{"compound": "NbW3CN3", "space_group": "Cm", "method": "PBE", "DOS within ~0.2 eV of EF [states/eV per atom]": 0.364}
{"compound": "MoPtS4", "space_group": "P2/m", "method": "optB86b-vdW", "DOS within ~0.2 eV of EF [states/eV per atom]": 0.554}
{"compound": "BaBSiH", "space_group": "P3m1", "method": "MS2", "DOS within ~0.2 eV of EF [states/eV per atom]": 0.065}
{"compound": "Cu2NF", "space_group": "P-4m2", "system": "under an applied pressure of 15 GPa", "method": "r²SCAN+rVV10", "DOS within ~0.2 eV of EF [states/eV per atom]": 0.286, "Fermi-surface average of vF [10⁵ m/s]": 3.815}
{"compound": "NbTeF2", "space_group": "P4/mmm", "method": "LDA", "DOS within ~0.2 eV of EF [states/eV per atom]": 0.527, "Fermi-surface average of vF [10⁵ m/s]": 4.930}
{"compound": "SrLaFe2O6", "space_group": "P4/mmm", "method": "PBEsol", "DOS within ~0.2 eV of EF [states/eV per atom]": 0.311, "spin polarisation in the vicinity of the Fermi level [%]": -48.30, "largest on-site spin moment [Bohr magnetons]": 2.675}
{"compound": "AgCu2Sb", "space_group": "R-3m", "system": "under an applied pressure of 4.5 GPa", "method": "PBEsol+D3(BJ)", "DOS within ~0.2 eV of EF [states/eV per atom]": 0.332}
{"compound": "CSi9", "space_group": "R3m", "method": "WC", "DOS within ~0.2 eV of EF [states/eV per atom]": 0.073}
{"compound": "SiIn", "space_group": "Fm-3m", "method": "PW91", "DOS within ~0.2 eV of EF [states/eV per atom]": 0.506, "Fermi-surface average of vF [10⁵ m/s]": 12.02}
{"compound": "Ti2Pd3", "space_group": "Cmcm", "method": "PBE", "DOS within ~0.2 eV of EF [states/eV per atom]": 0.819}
{"compound": "Pb2HgSn2Te5", "space_group": "P4mm", "system": "under an applied pressure of 4 GPa", "method": "LDA", "DOS within ~0.2 eV of EF [states/eV per atom]": 0.322}
{"compound": "Pb2NiN2", "space_group": "I4/mmm", "method": "RPBE", "DOS within ~0.2 eV of EF [states/eV per atom]": 0.769}
{"compound": "WTiSi2", "space_group": "P-6m2", "method": "PW91", "DOS within ~0.2 eV of EF [states/eV per atom]": 0.470, "Fermi-surface average of vF [10⁵ m/s]": 4.324}
{"compound": "WNbO4", "space_group": "Cmmm", "system": "under uniaxial strain of -1.5% in the [010] direction, other dimensions fixed", "method": "PBEsol", "DOS within ~0.2 eV of EF [states/eV per atom]": 0.470, "energy difference ΔE with respect to the unstrained lattice [meV atom⁻¹]": 5.213, "uniaxial tensile stress (negative in compression) [GPa]": -9.677}
{"compound": "C2Si3", "space_group": "R3m", "method": "PBEsol", "DOS within ~0.2 eV of EF [states/eV per atom]": 0.151}
{"compound": "Be2RuPt", "space_group": "P4/mmm", "system": "under an applied pressure of 2 GPa", "method": "LDA", "DOS within ~0.2 eV of EF [states/eV per atom]": 0.585}